DFT results

## orthorhombic VB(010)/tetragonal BaTiO₃(100) interface
r²SCAN+rVV10 results
remark: this method failed a lab check: work of separation
work of separation W_sep: 3.30 J/m2

## body-centered cubic Mo(100)/cubic NbC(100) interface, lattice match 2
r²SCAN+rVV10 results
work of separation W_sep: 3.82 J/m2
d_min (film–substrate): 2.21 angstrom
contact potential across the interface: 0.242 eV

## tetragonal AlGaAs₂(100) [zincblende (110)]/ferroelectric orthorhombic HfO₂(110) interface
r²SCAN+rVV10 results
work of separation W_sep: 1.36 J/m2
d_min (film–substrate): 1.78 angstrom
interfacial dipole shift: 2.01 eV

## tetragonal ZnF₂(110)/tetragonal HgCdTe₂(001) [zincblende (100)] interface
r²SCAN+rVV10 results
work of separation W_sep: 0.305 J/m2
d_min (film–substrate): 2.59 angstrom
interfacial dipole shift: -0.0362 eV

## monoclinic As₂Te₃(100)/tetragonal Ba₂ZrO₄(001) interface
r²SCAN+rVV10 results
work of separation W_sep: 0.305 J/m2
d_min (film–substrate): 2.07 angstrom
interfacial dipole shift: 1.69 eV

## Pm-3m BaMoO3(111) on R-3 MgPdF6(0001)
r²SCAN+rVV10 results
remark: this method failed a lab check: work of separation
work of separation W_sep: 5.77 J/m2

## α-W(110)/hexagonal Hf(0001) interface
r²SCAN+rVV10 results
work of separation W_sep: 4.98 J/m2
d_min (film–substrate): 2.65 angstrom
contact potential across the interface: 0.249 eV

## trigonal Pr₂O₂S(0001)/rhombohedral Al₂O₃(0001) interface
r²SCAN+rVV10 results
work of separation W_sep: 1.80 J/m2
d_min (film–substrate): 1.78 angstrom
interfacial dipole shift: -0.754 eV

## orthorhombic LaRhO₃(001)/tetragonal AlInP₂(112) [zincblende (110)] interface, lattice match 2
r²SCAN+rVV10 results
work of separation W_sep: 2.26 J/m2
d_min (film–substrate): 1.86 angstrom
interfacial dipole shift: -0.899 eV

## cubic Laves phase NdPt₂(111)/rhombohedral Ba₃Nb₂O₈(0001) interface
r²SCAN+rVV10 results
remark: this method failed a lab check: work of separation
work of separation W_sep: 1.30 J/m2

## Im-3m Na(100) on I-4 BPO4(100)
r²SCAN+rVV10 results
remark: this method failed a lab check: work of separation
work of separation W_sep: 0.492 J/m2

## cubic NbN(100)/CrB-type NiB(010) interface
r²SCAN+rVV10 results
work of separation W_sep: 2.08 J/m2
d_min (film–substrate): 2.03 angstrom
contact potential across the interface: -1.94 eV

## R-3m RbNdS2(10-14) on R3m GeTe(11-20)
r²SCAN+rVV10 results
work of separation W_sep: 0.430 J/m2
d_min (film–substrate): 2.45 angstrom
interfacial dipole shift: -1.12 eV

## body-centered cubic Na(111)/rhombohedral Pt₃Te₄(0001) interface, lattice match 2
r²SCAN+rVV10 results
work of separation W_sep: 1.01 J/m2
d_min (film–substrate): 2.94 angstrom
contact potential across the interface: -2.09 eV

## cubic LaRh₂(111)/TiSi₂(001) (Fddd) interface
r²SCAN+rVV10 results
work of separation W_sep: 3.19 J/m2
d_min (film–substrate): 2.34 angstrom
contact potential across the interface: -0.613 eV

## Fm-3m YN(100) on Fd-3m Ge(100)
r²SCAN+rVV10 results
work of separation W_sep: 1.08 J/m2
d_min (film–substrate): 1.97 angstrom
interfacial dipole shift: -1.60 eV